DFT results

NaAg5F6 (space group C2/m, no. 12) by r2SCAN => formation energy -1.44 eV/atom
TeSe2 (space group P1, no. 1) by r²SCAN+rVV10 => formation energy 0.01 eV/atom
Y8As4Se3 (space group C2/m) by r²SCAN+rVV10 => formation energy -1.82 eV/atom
Ir(SH)Se (space group P3m1, no. 156) by r²SCAN+rVV10 => formation energy -0.32 eV/atom
RaAl2Si2O8 (space group P-3, no. 147) by r2SCAN => formation energy -3.26 eV/atom
Ba2Zn3Al4Si (space group P-4m2, no. 115) by r2SCAN => formation energy -0.27 eV/atom
LiAcCd2O4 (space group Cmcm, no. 63) by r2SCAN => formation energy -2.09 eV/atom
LaYAu (space group P4/nmm, no. 129) by r2SCAN => formation energy -0.65 eV/atom
C4H4Br2N2 (space group P-1) by r²SCAN+rVV10 => formation energy 0.02 eV/atom
TiNiIn5 (space group P4/mmm, no. 123) by r2SCAN => formation energy -0.12 eV/atom
Na2TlIn3I6 (space group C2/m, no. 12) by r²SCAN+rVV10 => formation energy -0.83 eV/atom
LaAcNi2Sb2 (space group P-3m1, no. 164) by r2SCAN => formation energy -0.94 eV/atom
CsCuPdF5 (space group Imma) by r²SCAN+U => formation energy -2.04 eV/atom
SrY4Au5 (space group P4/mmm, no. 123) by r2SCAN => formation energy -0.89 eV/atom
Mn2Co (space group Pnma, no. 62) by r2SCAN => formation energy -0.07 eV/atom
Rb4RhSCl12 (space group P4/mmm, no. 123) by r²SCAN+rVV10 => formation energy -1.41 eV/atom
NbSeCl (space group R3m, no. 160) by r²SCAN+rVV10 => formation energy -1.32 eV/atom
MnFeCl6 (space group C2/m, no. 12) by r²SCAN+U+rVV10 => formation energy -1.10 eV/atom
SrPdGa4 (space group Pmma, no. 51) by r2SCAN => formation energy -0.47 eV/atom
Sc6MgIr5 (space group Immm, no. 71) by r2SCAN => formation energy -0.96 eV/atom
La3GaSi2 (space group Pnma) by r2SCAN => formation energy -0.73 eV/atom
Ag3Ga3Sn (space group P6_3/mmc, no. 194) by r2SCAN => formation energy 0.11 eV/atom
Cs3Pb2CdCl9 (space group P-3m1, no. 164) by r²SCAN+rVV10 => formation energy -1.83 eV/atom
LaAgAu2 (space group Pmmn, no. 59) by r2SCAN => formation energy -0.63 eV/atom